Relaxed structures from a DFT study of Mn on Al's site at the As core of the perfect 60° dislocation in AlAs (F-43m)

They can include metastable forms and reference structures, such as a clean host or a free molecule. Learned potentials proposed many of the starting structures, and made any amorphous part.

The defect in the dipole's cell (Al287As288Mn, charge -1, net moment 5 μB), relaxed in r2SCAN:
576
Lattice="18.933 -19.7561 -0.9002 22.6942 19.7561 0.4501 0 0 16.0645" pbc="T T T"
As 24.822 -0.432 -0.269
As 23.022 -3.705 -0.016
Al 18.324 -2.873 -0.028
Al 25.329 -2.866 -0.013
As 20.885 -6.994 0.148
Al 23.192 -6.17 0.121
As 16.086 -3.748 0.066
As 30.355 -3.423 0.149
As 20.676 -16.878 0.211
Al 23.062 -16.052 0.191
As 23.212 -13.575 0.23
Al 25.569 -12.764 0.245
As 25.621 -10.269 0.219
Al 20.945 -9.458 0.213
Al 27.965 -9.438 0.249
As 27.973 -6.915 0.179
Al 16.266 -6.189 0.218
Al 30.309 -5.992 0.238
Al 16.143 -16.056 0.271
As 16.295 -13.6 0.33
Al 18.601 -12.753 0.263
As 18.639 -10.293 0.264
Al 14.072 -9.487 0.389
As 14.009 -7.062 0.395
Al 11.626 -3.015 0.438
Al 32.896 -2.762 0.449
As 11.138 -0.643 0.401
As 11.785 -10.307 0.515
Al 9.463 -6.372 0.626
As 40.467 -0.439 0.617
Al 35.969 0.433 0.649
As 7.143 -7.062 0.734
As 9.448 -3.994 0.749
As 33.574 -0.365 0.711
As 36.527 2.851 0.786
Al 5.171 -2.841 0.88
Al 34.494 7.039 0.904
Al 32.191 3.946 0.953
As 32.174 6.344 1.008
As 5.746 -0.429 1.07
Al 8.204 0.318 1.069
Al 1.213 0.443 1.055
As 8.858 2.754 1.135
As 29.927 3.116 1.065
Al 29.848 10.286 1.111
Al 11.352 3.453 1.242
As 11.333 6.011 1.227
Al 27.584 7.083 1.177
As 13.674 9.456 1.239
As 27.545 9.503 1.203
As 25.33 6.189 1.298
Al 13.661 6.931 1.294
As 20.684 9.449 1.329
Al 16.02 10.275 1.307
Al 22.991 10.292 1.299
As 23.049 12.749 1.331
As 16.087 12.764 1.311
Al 25.357 13.611 1.287
As 16.252 2.843 1.424
Al 25.458 3.744 1.357
As 18.413 6.154 1.366
Al 20.721 6.985 1.357
Al 18.448 13.567 1.352
As 18.65 16.032 1.414
As 25.537 16.062 1.371
Al 21.029 16.883 1.42
As 14.427 -0.528 1.523
As 23.218 2.86 1.457
Al 18.557 3.686 1.453
Al 16.661 0.389 1.632
As 21.358 -0.438 1.713
As 28.265 -0.365 1.726
Al 23.619 0.423 1.699
As 19.517 -3.715 2.002
As 26.62 -3.652 2.038
Al 21.794 -2.877 1.962
Al 30.253 0.922 2.007
As 24.402 -6.973 2.145
Al 19.705 -6.17 2.148
Al 14.917 -2.914 2.058
Al 28.963 -2.763 2.09
Al 19.563 -16.04 2.225
Al 22.062 -12.749 2.238
As 22.111 -10.277 2.223
Al 24.438 -9.453 2.216
As 17.425 -7.014 2.226
Al 26.729 -6.134 2.165
As 17.225 -16.905 2.267
As 19.731 -13.578 2.266
As 29.124 -10.324 2.272
Al 17.496 -9.464 2.277
As 31.481 -6.889 2.272
Al 15.198 -12.743 2.351
As 15.208 -10.305 2.383
Al 12.868 -6.269 2.425
Al 33.863 -6.139 2.414
As 12.744 -3.856 2.424
Al 10.636 -9.535 2.545
As 34.029 -3.656 2.465
Al 36.467 -2.869 2.526
As 10.607 -7.136 2.608
As 37.02 -0.444 2.647
Al 39.397 0.421 2.632
Al 6.057 -6.209 2.763
Al 8.454 -3.1 2.795
Al 32.654 0.695 2.759
Al 35.524 3.78 2.813
As 6.137 -3.778 2.87
As 33.23 3.061 2.934
As 35.597 6.206 2.892
Al 31.036 7.108 3.037
As 9.021 -0.729 3.116
As 2.293 -0.412 3.055
Al 4.683 0.437 3.075
As 5.249 2.869 3.111
Al 7.687 3.624 3.134
Al 28.778 3.908 3.102
As 31.001 9.513 3.098
As 7.79 6.123 3.157
As 28.743 6.315 3.167
Al 10.163 6.899 3.217
Al 12.508 10.331 3.229
Al 26.416 10.32 3.226
As 12.663 2.726 3.283
As 14.884 6.128 3.323
Al 24.176 7.013 3.311
As 17.194 9.446 3.322
As 24.13 9.462 3.3
Al 19.524 10.27 3.337
As 26.445 12.755 3.281
Al 21.925 13.581 3.349
Al 13.126 0.256 3.422
As 26.61 2.908 3.367
Al 14.986 3.636 3.393
As 21.893 6.162 3.368
Al 17.213 6.966 3.362
As 19.593 12.738 3.356
As 22.129 16.039 3.417
Al 24.472 16.915 3.392
As 19.769 2.86 3.483
Al 22.047 3.705 3.452
As 17.889 -0.441 3.684
As 24.822 -0.432 3.747
Al 20.154 0.413 3.685
Al 27.045 0.495 3.689
As 23.021 -3.704 4
Al 18.33 -2.874 3.991
Al 25.329 -2.865 4.003
Al 23.19 -6.168 4.137
As 16.092 -3.749 4.087
As 20.671 -16.877 4.228
Al 23.05 -16.046 4.224
As 23.209 -13.573 4.248
As 25.622 -10.28 4.231
Al 20.944 -9.459 4.23
As 20.884 -6.994 4.164
As 27.972 -6.92 4.194
Al 16.269 -6.191 4.236
As 30.354 -3.426 4.165
Al 16.143 -16.055 4.288
As 16.294 -13.599 4.347
Al 18.6 -12.752 4.281
Al 25.57 -12.779 4.26
As 18.637 -10.293 4.281
Al 27.964 -9.444 4.264
Al 30.308 -5.995 4.253
Al 14.075 -9.491 4.408
As 14.013 -7.066 4.417
Al 11.626 -3.013 4.447
As 11.124 -0.634 4.387
As 11.787 -10.311 4.53
Al 32.894 -2.764 4.465
Al 9.465 -6.377 4.64
As 40.473 -0.439 4.629
As 7.143 -7.061 4.749
As 33.571 -0.366 4.727
Al 35.965 0.434 4.665
As 9.451 -3.996 4.768
As 36.527 2.852 4.803
Al 5.168 -2.843 4.903
Al 34.495 7.037 4.92
Al 32.191 3.945 4.969
As 32.174 6.343 5.023
As 5.736 -0.428 5.096
Al 8.179 0.337 5.1
Al 1.221 0.443 5.069
As 29.927 3.114 5.081
Al 29.848 10.286 5.126
As 8.854 2.757 5.153
As 11.331 6.007 5.245
Al 27.584 7.084 5.192
As 27.546 9.504 5.218
Al 11.358 3.452 5.264
As 25.33 6.189 5.313
Al 13.66 6.929 5.311
As 20.683 9.448 5.345
As 13.673 9.454 5.255
Al 16.019 10.274 5.323
Al 22.991 10.292 5.316
As 23.048 12.749 5.347
As 16.087 12.763 5.327
Al 25.356 13.611 5.305
As 16.249 2.842 5.44
Al 25.459 3.744 5.373
As 18.412 6.153 5.381
Al 20.72 6.985 5.373
Al 18.448 13.567 5.367
As 18.652 16.032 5.429
As 25.535 16.063 5.388
Al 21.032 16.883 5.433
As 14.417 -0.529 5.537
As 23.218 2.86 5.473
Al 18.556 3.685 5.468
Al 16.656 0.388 5.646
As 21.36 -0.437 5.732
As 28.265 -0.365 5.742
Al 23.62 0.423 5.716
As 19.519 -3.715 6.022
Al 21.796 -2.877 5.98
Al 30.252 0.922 6.025
As 26.62 -3.652 6.053
Al 14.914 -2.914 6.075
Al 28.963 -2.763 6.105
Al 19.563 -16.041 6.247
As 22.111 -10.277 6.24
Al 24.439 -9.454 6.228
As 17.426 -7.014 6.245
As 24.402 -6.974 6.158
Al 19.706 -6.171 6.166
Al 26.729 -6.135 6.179
As 17.225 -16.905 6.284
As 19.73 -13.578 6.283
Al 22.062 -12.749 6.259
As 29.124 -10.325 6.288
Al 17.496 -9.463 6.296
As 31.481 -6.889 6.288
Al 15.198 -12.744 6.369
As 15.209 -10.307 6.402
Al 12.865 -6.265 6.44
Al 33.863 -6.139 6.429
As 12.738 -3.848 6.44
As 34.029 -3.657 6.48
Al 36.467 -2.869 6.54
Al 10.637 -9.54 6.559
As 10.609 -7.142 6.62
Al 39.398 0.421 6.644
As 37.02 -0.444 6.661
Al 6.056 -6.213 6.781
Al 8.449 -3.107 6.814
Al 32.654 0.695 6.776
Al 35.524 3.781 6.83
As 6.132 -3.782 6.889
As 35.596 6.207 6.91
As 33.229 3.062 6.95
As 9.011 -0.735 7.115
As 2.289 -0.412 7.073
Al 4.678 0.434 7.11
As 5.249 2.867 7.132
Al 28.778 3.907 7.118
Al 31.036 7.107 7.052
As 31.001 9.512 7.113
Al 7.687 3.619 7.168
As 7.79 6.118 7.175
As 28.743 6.314 7.182
Al 10.163 6.897 7.237
Al 12.508 10.331 7.245
Al 26.415 10.318 7.242
As 12.663 2.727 7.304
As 14.884 6.128 7.34
Al 24.175 7.012 7.326
As 17.193 9.445 7.339
As 24.129 9.461 7.315
As 26.444 12.753 7.297
Al 13.126 0.256 7.444
As 26.61 2.907 7.383
Al 14.985 3.637 7.411
As 21.892 6.161 7.384
Al 17.213 6.965 7.378
Al 19.523 10.27 7.353
As 19.592 12.737 7.372
Al 21.923 13.58 7.365
As 22.127 16.038 7.432
Al 24.47 16.914 7.412
As 19.768 2.86 7.498
Al 22.047 3.704 7.468
As 17.882 -0.441 7.7
Al 20.149 0.413 7.701
Al 27.046 0.495 7.705
As 24.822 -0.432 7.764
As 23.023 -3.705 8.017
Al 18.327 -2.873 8.007
Al 25.33 -2.866 8.019
As 16.088 -3.747 8.105
As 20.676 -16.879 8.246
As 25.621 -10.272 8.243
Al 20.945 -9.458 8.247
As 20.885 -6.994 8.181
As 27.973 -6.916 8.208
Al 23.192 -6.17 8.153
As 30.355 -3.424 8.18
Al 16.143 -16.057 8.305
Al 23.061 -16.052 8.255
As 23.212 -13.575 8.265
Al 18.601 -12.753 8.299
Al 25.569 -12.768 8.274
As 18.639 -10.293 8.298
Al 27.965 -9.44 8.278
Al 16.266 -6.189 8.253
Al 30.309 -5.992 8.269
As 16.295 -13.601 8.364
Al 14.072 -9.487 8.424
As 14.01 -7.062 8.433
As 11.113 -0.628 8.391
As 11.784 -10.306 8.55
Al 11.616 -3.009 8.467
Al 32.896 -2.763 8.481
As 40.466 -0.44 8.642
Al 9.465 -6.386 8.652
As 33.574 -0.365 8.743
Al 35.969 0.433 8.681
As 7.141 -7.067 8.765
As 9.448 -4.011 8.777
As 36.526 2.851 8.819
Al 5.166 -2.845 8.927
Al 34.493 7.04 8.938
Al 32.191 3.946 8.985
As 32.174 6.345 9.04
As 5.737 -0.434 9.117
Al 8.197 0.31 9.13
Al 1.211 0.443 9.085
As 29.927 3.116 9.098
Al 29.847 10.282 9.142
As 8.859 2.745 9.176
Al 27.583 7.081 9.208
As 27.544 9.501 9.234
Al 11.353 3.451 9.286
As 11.332 6.009 9.263
As 25.329 6.187 9.329
Al 13.66 6.93 9.329
As 13.674 9.455 9.271
Al 16.019 10.275 9.34
Al 22.99 10.291 9.332
As 16.087 12.763 9.343
Al 25.354 13.609 9.322
Al 25.458 3.743 9.389
As 18.413 6.153 9.397
Al 20.72 6.984 9.388
As 20.683 9.448 9.36
As 23.046 12.748 9.363
Al 18.447 13.567 9.383
As 18.65 16.032 9.444
As 25.532 16.059 9.405
Al 21.028 16.882 9.449
As 16.25 2.844 9.456
As 23.217 2.859 9.489
Al 18.556 3.685 9.484
As 14.406 -0.522 9.562
As 21.358 -0.438 9.747
Al 16.648 0.39 9.662
Al 23.619 0.422 9.732
As 28.266 -0.365 9.758
As 19.517 -3.715 10.037
Al 21.795 -2.877 9.996
Al 30.254 0.923 10.04
As 26.621 -3.652 10.07
Al 14.906 -2.909 10.091
Al 28.964 -2.763 10.121
Al 24.441 -9.455 10.246
As 24.404 -6.974 10.175
Al 19.705 -6.17 10.181
Al 26.73 -6.134 10.196
As 17.225 -16.906 10.3
Al 19.564 -16.043 10.262
As 19.733 -13.58 10.299
Al 22.065 -12.749 10.275
As 22.112 -10.277 10.256
As 29.127 -10.314 10.302
Al 17.495 -9.463 10.311
As 17.425 -7.014 10.261
As 31.482 -6.883 10.304
Al 15.197 -12.744 10.385
As 15.208 -10.306 10.417
Al 33.865 -6.136 10.446
Al 12.86 -6.259 10.457
As 12.731 -3.843 10.458
As 34.031 -3.654 10.496
Al 10.634 -9.531 10.579
As 10.602 -7.132 10.644
Al 36.469 -2.868 10.558
As 37.023 -0.444 10.678
Al 39.401 0.42 10.663
Al 6.051 -6.217 10.795
Al 8.443 -3.114 10.82
Al 32.655 0.695 10.791
Al 35.524 3.781 10.846
As 6.125 -3.795 10.908
As 35.596 6.207 10.926
As 33.229 3.062 10.966
As 8.941 -0.768 11.144
As 2.279 -0.415 11.08
Al 4.675 0.417 11.137
Al 28.777 3.908 11.134
Al 31.035 7.109 11.069
As 30.999 9.514 11.131
As 5.272 2.856 11.154
Al 7.72 3.635 11.201
As 7.791 6.137 11.18
As 28.742 6.315 11.199
As 12.663 2.735 11.325
Al 10.165 6.911 11.252
Al 24.174 7.01 11.343
As 24.126 9.458 11.332
Al 12.51 10.338 11.261
Al 26.412 10.314 11.258
As 26.439 12.747 11.313
As 26.61 2.908 11.399
Al 14.983 3.638 11.425
As 14.887 6.132 11.356
As 21.891 6.159 11.4
Al 17.214 6.967 11.393
As 17.195 9.447 11.355
Al 19.524 10.27 11.369
As 19.591 12.737 11.388
Al 21.922 13.579 11.381
As 22.123 16.036 11.447
Al 24.464 16.914 11.426
Al 13.086 0.254 11.464
As 19.767 2.859 11.515
Al 22.045 3.703 11.484
As 17.881 -0.441 11.714
Al 20.148 0.412 11.716
Al 27.046 0.495 11.721
As 24.822 -0.432 11.779
As 23.023 -3.705 12.033
Al 18.324 -2.873 12.021
Al 25.33 -2.866 12.035
As 16.085 -3.746 12.118
As 20.885 -6.994 12.196
As 27.973 -6.915 12.226
Al 23.192 -6.17 12.169
As 30.356 -3.423 12.197
As 20.678 -16.882 12.26
Al 16.143 -16.056 12.32
Al 23.063 -16.053 12.256
As 23.215 -13.575 12.28
Al 18.602 -12.753 12.313
Al 25.576 -12.773 12.29
As 18.639 -10.293 12.313
As 25.624 -10.275 12.263
Al 20.945 -9.458 12.262
Al 27.965 -9.439 12.295
Al 16.265 -6.188 12.268
Al 30.31 -5.991 12.286
As 16.295 -13.6 12.379
Al 14.072 -9.487 12.439
As 14.008 -7.062 12.447
As 11.052 -0.623 12.385
Al 11.598 -2.989 12.476
Al 32.897 -2.762 12.498
As 11.785 -10.307 12.565
Al 9.459 -6.364 12.678
As 40.473 -0.44 12.662
Al 35.969 0.433 12.697
As 7.141 -7.062 12.782
As 9.434 -3.988 12.81
As 33.574 -0.365 12.759
As 36.526 2.851 12.835
Al 5.132 -2.856 12.938
Al 32.191 3.946 13.001
Al 34.493 7.04 12.953
As 5.702 -0.489 13.12
Al 1.222 0.438 13.103
Mn 8.125 0.44 13.143
As 29.927 3.116 13.114
As 32.173 6.344 13.056
As 8.93 2.85 13.193
Al 27.583 7.083 13.225
Al 29.847 10.287 13.16
Al 11.359 3.512 13.294
As 11.356 6.053 13.278
As 25.329 6.188 13.346
Al 13.674 6.955 13.344
As 13.682 9.474 13.287
As 27.544 9.503 13.251
Al 22.987 10.287 13.348
Al 25.346 13.598 13.338
Al 25.458 3.744 13.405
As 18.411 6.152 13.414
Al 20.718 6.983 13.405
As 20.68 9.445 13.377
Al 16.026 10.284 13.356
As 23.04 12.742 13.38
As 16.091 12.77 13.359
Al 18.451 13.57 13.4
As 25.512 16.042 13.421
As 16.247 2.843 13.472
As 23.217 2.86 13.505
Al 18.553 3.684 13.501
As 18.653 16.034 13.461
Al 21.031 16.884 13.467
As 14.402 -0.525 13.567
Al 16.642 0.388 13.674
Al 23.619 0.423 13.747
As 21.358 -0.438 13.761
As 28.266 -0.364 13.774
Al 21.794 -2.877 14.011
As 19.517 -3.714 14.051
As 26.621 -3.652 14.086
Al 14.903 -2.909 14.104
Al 28.964 -2.762 14.138
Al 30.253 0.922 14.057
As 24.403 -6.974 14.192
Al 19.705 -6.17 14.196
Al 26.73 -6.134 14.212
As 17.225 -16.906 14.315
Al 19.564 -16.043 14.274
As 19.733 -13.58 14.314
Al 22.065 -12.749 14.286
As 22.112 -10.276 14.272
As 29.127 -10.312 14.322
Al 17.495 -9.463 14.326
Al 24.441 -9.454 14.262
As 17.424 -7.014 14.275
As 31.483 -6.883 14.321
Al 15.197 -12.744 14.4
As 15.209 -10.306 14.432
Al 12.86 -6.257 14.469
Al 33.865 -6.136 14.463
As 12.727 -3.842 14.461
As 34.031 -3.654 14.513
Al 10.634 -9.533 14.593
Al 36.469 -2.868 14.574
As 10.604 -7.134 14.657
As 37.023 -0.444 14.695
Al 39.401 0.42 14.679
Al 6.062 -6.202 14.814
Al 32.654 0.695 14.808
As 6.146 -3.774 14.917
Al 8.457 -3.041 14.857
Al 35.523 3.781 14.861
As 35.596 6.207 14.941
As 33.229 3.062 14.982
As 2.28 -0.415 15.113
Al 4.679 0.417 15.106
Al 31.035 7.109 15.085
As 31 9.514 15.147
As 9.079 -0.689 15.152
As 5.274 2.856 15.152
Al 7.719 3.645 15.168
Al 28.777 3.908 15.15
As 7.791 6.144 15.215
As 28.742 6.315 15.215
As 12.663 2.735 15.329
Al 10.165 6.913 15.267
As 24.13 9.462 15.348
Al 12.511 10.339 15.278
Al 26.416 10.321 15.275
As 26.449 12.756 15.329
As 26.61 2.908 15.415
Al 14.982 3.639 15.444
As 14.887 6.132 15.372
As 21.892 6.161 15.416
Al 17.214 6.967 15.411
Al 24.175 7.012 15.359
As 17.195 9.447 15.371
Al 19.524 10.27 15.387
As 19.592 12.737 15.405
Al 21.922 13.579 15.399
Al 24.464 16.914 15.444
Al 13.117 0.26 15.481
As 19.767 2.86 15.53
Al 22.046 3.704 15.501
As 22.123 16.037 15.467
As 17.882 -0.441 15.727
Al 20.148 0.412 15.73
Al 27.045 0.495 15.737
